Computed values

Task: estimate the r2SCAN meta-GGA result for NbGe2Sb [R3m] (on the lattice of VGe2Sb).
Answer: mean nearest-neighbor separation 2.626 Å and average Nb-site bond length (7 nearest neighbors) 2.749 Å